Relaxed structures from a DFT study of Mo(CO)6 adsorbed on Mo(321) precovered with 10.8 H per nm²

They can include metastable forms and reference structures, such as a clean host or a free molecule. Learned potentials proposed many of the starting structures, and made any amorphous part.

A slab (C6H18Mo100O6), relaxed in rev-vdW-DF2 with the first 45 atoms held:
130
Lattice="13.6343 0 0 -5.9991 12.2436 0 0 0 25" pbc="T T F"
Mo 0 0 6
Mo 2.363 1.36 6
Mo 4.727 2.721 6
Mo 7.09 4.081 6
Mo 9.453 5.442 6
Mo -1.818 6.802 6
Mo 0.545 8.162 6
Mo 2.909 9.523 6
Mo 5.272 10.883 6
Mo 9.271 0.291 6.841
Mo 11.635 1.652 6.841
Mo 0.364 3.012 6.841
Mo 2.727 4.373 6.841
Mo 5.09 5.733 6.841
Mo 7.453 7.093 6.841
Mo -3.818 8.454 6.841
Mo -1.454 9.814 6.841
Mo 0.909 11.175 6.841
Mo 4.908 0.583 7.683
Mo 7.272 1.943 7.683
Mo 9.635 3.304 7.683
Mo -1.636 4.664 7.683
Mo 0.727 6.025 7.683
Mo 3.09 7.385 7.683
Mo 5.454 8.745 7.683
Mo 7.817 10.106 7.683
Mo -3.454 11.466 7.683
Mo 0.545 0.875 8.525
Mo 2.909 2.235 8.525
Mo 5.272 3.595 8.525
Mo 7.635 4.956 8.525
Mo 9.998 6.316 8.525
Mo -1.272 7.677 8.525
Mo 1.091 9.037 8.525
Mo 3.454 10.397 8.525
Mo 5.817 11.758 8.525
Mo 9.817 1.166 9.366
Mo 12.18 2.526 9.366
Mo 0.909 3.887 9.366
Mo 3.272 5.247 9.366
Mo 5.636 6.608 9.366
Mo 7.999 7.968 9.366
Mo -3.272 9.328 9.366
Mo -0.909 10.689 9.366
Mo 1.454 12.049 9.366
Mo 3.108 0.113 10.241
Mo 5.453 1.479 10.239
Mo 7.816 2.832 10.23
Mo 10.171 4.191 10.229
Mo -1.112 5.519 10.161
Mo 1.275 6.897 10.183
Mo 3.631 8.264 10.174
Mo 6.025 9.65 10.192
Mo -5.239 11.005 10.232
Mo -3.077 7.219 11.047
Mo -0.702 8.568 10.989
Mo 12.411 0.428 11.056
Mo 1.134 1.79 11.075
Mo 3.49 3.151 11.066
Mo 5.84 4.505 11.074
Mo 8.2 5.864 11.063
Mo 1.658 9.933 11.088
Mo 4.019 11.312 11.051
Mo 8.018 0.702 11.891
Mo 10.383 2.045 11.913
Mo -0.895 3.414 11.908
Mo 1.47 4.781 11.901
Mo 3.835 6.156 11.91
Mo 6.196 7.503 11.903
Mo 8.579 8.876 11.917
Mo -2.664 10.207 11.916
Mo -0.306 11.587 11.9
Mo -0.557 6.384 12.594
Mo 4.245 9.139 12.619
Mo 1.859 7.719 12.723
Mo 3.727 0.971 12.812
Mo 6.035 2.373 12.794
Mo 8.375 3.716 12.776
Mo 10.727 5.069 12.767
Mo 6.589 10.527 12.754
Mo -4.629 11.884 12.819
Mo 12.953 1.29 13.533
Mo 1.682 2.681 13.537
Mo 4.017 4.071 13.512
Mo 6.378 5.432 13.54
Mo 8.716 6.722 13.543
Mo -2.506 8.02 13.523
Mo -0.183 9.261 13.505
Mo 4.518 12.14 13.5
Mo 2.255 10.677 13.663
Mo 6.281 0.052 14.271
H 1.017 0.976 14.303
Mo 8.534 1.454 14.268
H 3.385 2.288 14.301
Mo 10.878 2.81 14.311
H 5.708 3.745 14.299
Mo -0.447 4.221 14.339
H 10.415 6.378 14.32
Mo 6.564 8.411 14.316
Mo -4.504 9.624 14.299
H 6.238 11.842 14.256
H 8.043 5.102 14.367
Mo 1.785 5.731 14.439
C 0.119 7.209 14.448
Mo -2.082 10.966 14.375
Mo 4.122 7.114 14.566
H 7.287 10.119 14.646
H 6.645 1.846 14.729
H 9.039 3.234 14.741
H 11.341 4.603 14.668
C 3.71 9.182 14.681
H -3.974 11.4 14.7
H 3.587 5.259 14.946
H 1.312 3.868 15.041
H 5.927 6.611 15.007
H 8.351 7.994 15.03
H 10.252 1.114 15.083
H -1.058 2.492 15.118
H -2.827 9.247 15.127
C 0.457 10.33 15.23
O -0.096 6.139 15.351
O 4.817 8.952 15.484
Mo 1.698 8.589 15.596
O -0.449 11.114 15.895
C 2.702 6.975 16.458
C 2.538 9.754 17.04
C 0.344 8.178 17.072
O 2.975 6.279 17.382
O 2.96 10.431 17.866
O -0.353 8 17.967

A slab (C6H18Mo100O6), relaxed in rev-vdW-DF2 with the first 45 atoms held:
130
Lattice="13.6343 0 0 -5.9991 12.2436 0 0 0 25" pbc="T T F"
Mo 0 0 6
Mo 2.363 1.36 6
Mo 4.727 2.721 6
Mo 7.09 4.081 6
Mo 9.453 5.442 6
Mo -1.818 6.802 6
Mo 0.545 8.162 6
Mo 2.909 9.523 6
Mo 5.272 10.883 6
Mo 9.271 0.291 6.841
Mo 11.635 1.652 6.841
Mo 0.364 3.012 6.841
Mo 2.727 4.373 6.841
Mo 5.09 5.733 6.841
Mo 7.453 7.093 6.841
Mo -3.818 8.454 6.841
Mo -1.454 9.814 6.841
Mo 0.909 11.175 6.841
Mo 4.908 0.583 7.683
Mo 7.272 1.943 7.683
Mo 9.635 3.304 7.683
Mo -1.636 4.664 7.683
Mo 0.727 6.025 7.683
Mo 3.09 7.385 7.683
Mo 5.454 8.745 7.683
Mo 7.817 10.106 7.683
Mo -3.454 11.466 7.683
Mo 0.545 0.875 8.525
Mo 2.909 2.235 8.525
Mo 5.272 3.595 8.525
Mo 7.635 4.956 8.525
Mo 9.998 6.316 8.525
Mo -1.272 7.677 8.525
Mo 1.091 9.037 8.525
Mo 3.454 10.397 8.525
Mo 5.817 11.758 8.525
Mo 9.817 1.166 9.366
Mo 12.18 2.526 9.366
Mo 0.909 3.887 9.366
Mo 3.272 5.247 9.366
Mo 5.636 6.608 9.366
Mo 7.999 7.968 9.366
Mo -3.272 9.328 9.366
Mo -0.909 10.689 9.366
Mo 1.454 12.049 9.366
Mo 3.094 0.11 10.231
Mo 5.436 1.469 10.22
Mo 7.799 2.804 10.184
Mo 10.173 4.179 10.196
Mo -1.094 5.545 10.168
Mo 1.296 6.922 10.193
Mo 3.665 8.282 10.23
Mo 6.018 9.637 10.244
Mo -5.27 11.002 10.226
Mo 8.186 5.836 10.994
Mo 1.682 9.935 11.048
Mo 12.398 0.438 11.058
Mo 1.115 1.794 11.063
Mo 3.472 3.138 11.061
Mo 5.838 4.495 11.068
Mo -3.065 7.231 11.068
Mo -0.709 8.594 11.059
Mo 4.043 11.312 11.078
Mo 8.004 0.682 11.86
Mo 10.37 2.057 11.896
Mo -0.912 3.442 11.912
Mo 1.462 4.785 11.902
Mo 3.849 6.148 11.912
Mo 6.238 7.484 11.911
Mo 8.589 8.874 11.888
Mo -2.707 10.234 11.899
Mo -0.336 11.561 11.916
Mo -0.489 6.424 12.617
Mo 8.366 3.659 12.683
Mo 10.765 5.054 12.695
Mo 3.642 0.985 12.787
Mo 5.995 2.291 12.751
Mo 1.862 7.802 12.761
Mo 4.279 9.146 12.814
Mo 6.655 10.491 12.819
Mo -4.69 11.89 12.77
Mo 12.916 1.313 13.511
Mo 1.632 2.695 13.52
Mo 3.989 4.004 13.53
Mo 8.757 6.642 13.456
Mo -0.213 9.421 13.515
Mo 2.228 10.822 13.521
Mo 4.594 12.193 13.506
Mo 6.374 5.295 13.607
Mo -2.481 7.972 13.683
H 1.529 9.141 14.241
Mo 6.156 0.09 14.331
H 0.996 0.942 14.274
Mo 8.524 1.428 14.287
H 3.309 2.375 14.333
H 5.635 3.611 14.317
Mo 1.818 5.681 14.321
Mo 4.398 6.906 14.292
Mo -4.448 9.628 14.347
H 3.927 10.48 14.271
Mo -2.211 10.967 14.268
H 6.279 11.796 14.312
Mo 10.722 2.974 14.383
Mo 6.854 8.254 14.379
C 9.238 4.575 14.456
Mo -0.627 4.382 14.567
H 2.525 7.39 14.637
H 4.307 0.519 14.72
H 6.637 1.86 14.689
O 7.907 4.24 14.708
C -1.037 6.471 14.677
H 4.942 8.687 14.66
H -1.114 2.49 14.994
H 1.189 3.881 14.992
H 3.608 5.276 15.023
H -0.47 10.632 15.097
H 1.846 11.992 15.146
H 6.065 6.573 15.166
C 9.342 7.588 15.266
O 0.059 6.236 15.485
Mo 10.575 5.85 15.607
H -3.488 10.657 15.612
H 9.654 2.122 15.659
O 8.469 8.379 15.938
C -1.896 4.274 16.474
C 9.201 5.343 17.024
C -2.247 6.969 17.136
O -1.6 3.68 17.456
O 8.455 5.064 17.851
O -1.865 7.599 18.014

A slab (C6H18Mo100O6), relaxed in rev-vdW-DF2 with the first 45 atoms held:
130
Lattice="13.6343 0 0 -5.9991 12.2436 0 0 0 25" pbc="T T F"
Mo 0 0 6
Mo 2.363 1.36 6
Mo 4.727 2.721 6
Mo 7.09 4.081 6
Mo 9.453 5.442 6
Mo -1.818 6.802 6
Mo 0.545 8.162 6
Mo 2.909 9.523 6
Mo 5.272 10.883 6
Mo 9.271 0.291 6.841
Mo 11.635 1.652 6.841
Mo 0.364 3.012 6.841
Mo 2.727 4.373 6.841
Mo 5.09 5.733 6.841
Mo 7.453 7.093 6.841
Mo -3.818 8.454 6.841
Mo -1.454 9.814 6.841
Mo 0.909 11.175 6.841
Mo 4.908 0.583 7.683
Mo 7.272 1.943 7.683
Mo 9.635 3.304 7.683
Mo -1.636 4.664 7.683
Mo 0.727 6.025 7.683
Mo 3.09 7.385 7.683
Mo 5.454 8.745 7.683
Mo 7.817 10.106 7.683
Mo -3.454 11.466 7.683
Mo 0.545 0.875 8.525
Mo 2.909 2.235 8.525
Mo 5.272 3.595 8.525
Mo 7.635 4.956 8.525
Mo 9.998 6.316 8.525
Mo -1.272 7.677 8.525
Mo 1.091 9.037 8.525
Mo 3.454 10.397 8.525
Mo 5.817 11.758 8.525
Mo 9.817 1.166 9.366
Mo 12.18 2.526 9.366
Mo 0.909 3.887 9.366
Mo 3.272 5.247 9.366
Mo 5.636 6.608 9.366
Mo 7.999 7.968 9.366
Mo -3.272 9.328 9.366
Mo -0.909 10.689 9.366
Mo 1.454 12.049 9.366
Mo 3.094 0.11 10.23
Mo 5.439 1.468 10.22
Mo 7.797 2.804 10.18
Mo 10.175 4.182 10.191
Mo -1.092 5.547 10.168
Mo 1.298 6.926 10.195
Mo 3.668 8.282 10.232
Mo 6.018 9.636 10.246
Mo -5.269 10.999 10.226
Mo 8.185 5.836 10.991
Mo 12.397 0.433 11.063
Mo 1.116 1.795 11.06
Mo 3.468 3.14 11.059
Mo 5.838 4.497 11.071
Mo -3.064 7.231 11.067
Mo -0.706 8.597 11.059
Mo 1.688 9.948 11.055
Mo 4.048 11.309 11.079
Mo 8.021 0.7 11.896
Mo 10.375 2.056 11.881
Mo -0.906 3.435 11.907
Mo 1.461 4.789 11.905
Mo 3.859 6.152 11.915
Mo 6.244 7.485 11.916
Mo 8.59 8.869 11.889
Mo -2.706 10.23 11.899
Mo -0.338 11.563 11.917
Mo -0.49 6.427 12.618
Mo 5.973 2.304 12.731
Mo 8.373 3.668 12.67
Mo 10.773 5.057 12.687
Mo 3.638 0.987 12.783
Mo 1.866 7.81 12.761
Mo 4.283 9.163 12.821
Mo 6.659 10.492 12.824
Mo -4.685 11.886 12.768
Mo 12.951 1.302 13.502
Mo 1.638 2.695 13.518
Mo 3.977 4.01 13.542
Mo 8.753 6.624 13.457
Mo -0.212 9.423 13.515
Mo 2.227 10.824 13.533
Mo 6.378 5.266 13.622
Mo 4.601 12.207 13.55
Mo -2.475 7.969 13.687
Mo 6.138 0.086 14.321
H 1.013 0.939 14.284
Mo 8.484 1.47 14.265
Mo 10.784 3.02 14.349
H 5.618 3.612 14.337
Mo 1.841 5.701 14.32
Mo 4.41 6.91 14.29
H 1.524 9.146 14.25
Mo -4.445 9.621 14.349
H 3.929 10.499 14.295
Mo -2.22 10.964 14.271
H 6.286 11.79 14.328
H 3.302 2.388 14.355
Mo 6.857 8.249 14.38
C 9.233 4.545 14.464
H 6.602 1.878 14.602
Mo -0.611 4.421 14.562
H 2.544 7.41 14.64
H 4.3 0.514 14.729
O 7.925 4.134 14.727
C -1.027 6.497 14.692
H 4.943 8.693 14.666
H -1.074 2.521 14.959
H 1.207 3.906 14.98
H 3.621 5.287 15.04
H 10.182 1.243 15.085
H -0.47 10.637 15.096
H 1.831 12.022 15.134
H 6.077 6.56 15.161
C 9.338 7.577 15.254
O 0.071 6.26 15.495
Mo 10.577 5.829 15.611
H -3.491 10.653 15.616
O 8.471 8.367 15.937
C -1.902 4.269 16.472
C 9.205 5.345 17.033
C -2.26 6.987 17.117
O -1.595 3.64 17.43
O 8.459 5.075 17.863
O -1.884 7.643 17.979

A slab (C6H18Mo100O6), relaxed in rev-vdW-DF2 with the first 45 atoms held:
130
Lattice="13.6343 0 0 -5.9991 12.2436 0 0 0 25" pbc="T T F"
Mo 0 0 6
Mo 2.363 1.36 6
Mo 4.727 2.721 6
Mo 7.09 4.081 6
Mo 9.453 5.442 6
Mo -1.818 6.802 6
Mo 0.545 8.162 6
Mo 2.909 9.523 6
Mo 5.272 10.883 6
Mo 9.271 0.291 6.841
Mo 11.635 1.652 6.841
Mo 0.364 3.012 6.841
Mo 2.727 4.373 6.841
Mo 5.09 5.733 6.841
Mo 7.453 7.093 6.841
Mo -3.818 8.454 6.841
Mo -1.454 9.814 6.841
Mo 0.909 11.175 6.841
Mo 4.908 0.583 7.683
Mo 7.272 1.943 7.683
Mo 9.635 3.304 7.683
Mo -1.636 4.664 7.683
Mo 0.727 6.025 7.683
Mo 3.09 7.385 7.683
Mo 5.454 8.745 7.683
Mo 7.817 10.106 7.683
Mo -3.454 11.466 7.683
Mo 0.545 0.875 8.525
Mo 2.909 2.235 8.525
Mo 5.272 3.595 8.525
Mo 7.635 4.956 8.525
Mo 9.998 6.316 8.525
Mo -1.272 7.677 8.525
Mo 1.091 9.037 8.525
Mo 3.454 10.397 8.525
Mo 5.817 11.758 8.525
Mo 9.817 1.166 9.366
Mo 12.18 2.526 9.366
Mo 0.909 3.887 9.366
Mo 3.272 5.247 9.366
Mo 5.636 6.608 9.366
Mo 7.999 7.968 9.366
Mo -3.272 9.328 9.366
Mo -0.909 10.689 9.366
Mo 1.454 12.049 9.366
Mo 3.12 0.114 10.227
Mo 5.473 1.474 10.239
Mo 7.813 2.831 10.229
Mo 10.176 4.187 10.221
Mo -1.101 5.548 10.219
Mo 1.255 6.897 10.2
Mo 3.627 8.258 10.199
Mo 5.986 9.627 10.165
Mo -5.255 11.002 10.183
Mo 1.134 1.792 11.04
Mo -0.713 8.578 11.04
Mo 1.653 9.914 11.012
Mo 12.373 0.431 11.061
Mo 3.497 3.144 11.07
Mo 5.846 4.506 11.061
Mo 8.199 5.866 11.058
Mo -3.075 7.225 11.069
Mo 4.007 11.293 11.101
Mo 8.043 0.692 11.907
Mo 10.362 2.051 11.895
Mo -0.898 3.39 11.892
Mo 1.469 4.782 11.918
Mo 3.832 6.132 11.911
Mo 6.2 7.496 11.905
Mo 8.544 8.85 11.881
Mo -2.706 10.219 11.893
Mo -0.301 11.579 11.935
Mo 6.618 10.479 12.607
Mo -0.564 6.378 12.743
Mo 1.804 7.752 12.693
Mo 4.254 9.087 12.706
Mo -4.666 11.86 12.738
Mo 3.709 0.955 12.774
Mo 6.082 2.338 12.814
Mo 8.416 3.72 12.754
Mo 10.738 5.044 12.769
Mo 12.896 1.288 13.473
Mo 1.634 2.6 13.531
Mo 4.017 4.031 13.527
Mo 6.407 5.417 13.51
Mo 8.756 6.78 13.537
Mo -2.565 8.096 13.505
Mo -0.259 9.41 13.5
Mo 2.187 10.632 13.547
Mo 4.67 12.013 13.713
H 0.966 0.862 14.272
H 3.368 2.261 14.252
Mo 10.871 2.847 14.317
H 5.73 3.71 14.259
Mo -0.422 4.189 14.32
H 8.104 5.016 14.272
Mo 1.851 5.51 14.334
H 10.45 6.362 14.3
H -0.86 7.686 14.286
Mo -4.617 9.87 14.321
Mo 6.202 0.081 14.419
Mo 8.597 1.412 14.364
C 2.751 8.713 14.385
Mo -2.207 11.034 14.357
Mo 4.227 7.037 14.476
Mo 6.539 8.441 14.527
H 6.661 1.924 14.633
C 6.129 10.495 14.688
H 11.593 1.029 14.885
H 5.976 6.562 14.979
O 2.178 7.543 14.969
H 8.312 7.914 15.036
H 1.386 3.765 15.053
H 3.666 5.227 15.072
H -0.381 10.569 15.06
C 2.896 11.649 15.272
H 4.599 0.164 15.435
H 0.312 5.571 15.399
O 7.233 10.315 15.489
H 9.48 2.605 15.554
H -1.713 3.771 15.612
Mo 4.127 9.901 15.618
H -3.447 10.563 15.667
O 8.034 0.15 15.979
C 5.16 8.279 16.474
C 2.735 9.424 17.038
C 4.938 11.026 17.137
O 5.469 7.627 17.417
O 1.999 9.159 17.878
O 5.327 11.677 17.996

A slab (C6H18Mo100O6), relaxed in rev-vdW-DF2 with the first 45 atoms held:
130
Lattice="13.6343 0 0 -5.9991 12.2436 0 0 0 25" pbc="T T F"
Mo 0 0 6
Mo 2.363 1.36 6
Mo 4.727 2.721 6
Mo 7.09 4.081 6
Mo 9.453 5.442 6
Mo -1.818 6.802 6
Mo 0.545 8.162 6
Mo 2.909 9.523 6
Mo 5.272 10.883 6
Mo 9.271 0.291 6.841
Mo 11.635 1.652 6.841
Mo 0.364 3.012 6.841
Mo 2.727 4.373 6.841
Mo 5.09 5.733 6.841
Mo 7.453 7.093 6.841
Mo -3.818 8.454 6.841
Mo -1.454 9.814 6.841
Mo 0.909 11.175 6.841
Mo 4.908 0.583 7.683
Mo 7.272 1.943 7.683
Mo 9.635 3.304 7.683
Mo -1.636 4.664 7.683
Mo 0.727 6.025 7.683
Mo 3.09 7.385 7.683
Mo 5.454 8.745 7.683
Mo 7.817 10.106 7.683
Mo -3.454 11.466 7.683
Mo 0.545 0.875 8.525
Mo 2.909 2.235 8.525
Mo 5.272 3.595 8.525
Mo 7.635 4.956 8.525
Mo 9.998 6.316 8.525
Mo -1.272 7.677 8.525
Mo 1.091 9.037 8.525
Mo 3.454 10.397 8.525
Mo 5.817 11.758 8.525
Mo 9.817 1.166 9.366
Mo 12.18 2.526 9.366
Mo 0.909 3.887 9.366
Mo 3.272 5.247 9.366
Mo 5.636 6.608 9.366
Mo 7.999 7.968 9.366
Mo -3.272 9.328 9.366
Mo -0.909 10.689 9.366
Mo 1.454 12.049 9.366
Mo 3.104 0.116 10.225
Mo 5.453 1.467 10.22
Mo 7.819 2.826 10.21
Mo 10.18 4.195 10.22
Mo -1.102 5.547 10.213
Mo 1.258 6.895 10.181
Mo 3.631 8.269 10.183
Mo 5.983 9.636 10.226
Mo -5.258 10.992 10.221
Mo 12.398 0.437 11.038
Mo 3.485 3.13 11.049
Mo -0.701 8.565 11.047
Mo 1.136 1.782 11.072
Mo 5.846 4.506 11.051
Mo 8.197 5.867 11.065
Mo -3.075 7.226 11.052
Mo 1.639 9.929 11.073
Mo 4.022 11.306 11.068
Mo 7.998 0.709 11.877
Mo 10.377 2.039 11.89
Mo -0.886 3.44 11.921
Mo 1.474 4.765 11.914
Mo 3.834 6.134 11.886
Mo 6.161 7.502 11.902
Mo 8.535 8.85 11.883
Mo -2.671 10.232 11.917
Mo -0.323 11.579 11.9
Mo 6.053 2.341 12.745
Mo 10.73 5.034 12.742
Mo -0.546 6.424 12.727
Mo 1.884 7.754 12.668
Mo 6.604 10.499 12.742
Mo -4.672 11.87 12.743
Mo 3.733 0.959 12.841
Mo 8.387 3.685 12.762
Mo 4.173 9.131 12.831
Mo 12.894 1.255 13.542
Mo 1.653 2.67 13.529
Mo 4.061 3.974 13.466
Mo 6.412 5.389 13.549
Mo 8.709 6.734 13.498
Mo -2.654 8.071 13.504
Mo 2.194 10.822 13.535
Mo 4.535 12.202 13.476
Mo -0.18 9.315 13.694
H 0.99 0.882 14.26
Mo 8.508 1.556 14.324
H 3.368 2.337 14.274
Mo 10.869 2.865 14.325
H 5.765 3.625 14.257
Mo -0.484 4.191 14.338
H 8.131 4.978 14.29
H 10.422 6.354 14.284
Mo -4.603 9.653 14.33
Mo -2.263 10.959 14.285
H 6.248 11.771 14.269
Mo 6.252 0.077 14.45
Mo 4.257 6.8 14.369
C 0.509 7.42 14.393
Mo 6.674 8.48 14.388
Mo 1.892 5.668 14.452
H 4.239 0.512 14.674
H 3.192 11.948 14.832
C 4.469 8.982 14.878
H -1.632 9.094 14.899
H 3.608 5.056 14.971
O -0.095 6.281 14.989
H -0.967 2.432 15.058
H 1.306 3.873 15.092
H 6.003 6.506 15.107
C 0.886 10.363 15.319
H -2.034 4.267 15.386
H 7.059 1.436 15.509
Mo 2.123 8.567 15.48
H 9.591 2.404 15.627
H -3.606 10.688 15.575
H 7.989 8.903 15.673
O 5.334 9.325 15.772
O 0.418 11.192 16.205
C 3.059 6.9 16.379
C 2.907 9.772 16.926
C 0.833 8.136 16.963
O 3.332 6.289 17.357
O 0.12 7.888 17.826
O 3.249 10.47 17.767
